Formula & Space group & System & Functional & Result \\
\hline
alpha-N$_{4}$Si$_{3}$ & P31c & +3% (0001) biaxial strain & PET-OMAD-S+D3(BJ) (machine-learned potential) & strain energy 26.62 meV atom⁻¹; average in-plane normal stress (+ tensile, − compressive) 13.33 GPa \\
Ba$_{2}$CdGeO$_{5}$ & Pmm2 & at 3 GPa & revPBE & mean atomic volume 17.2 Å^3/atom \\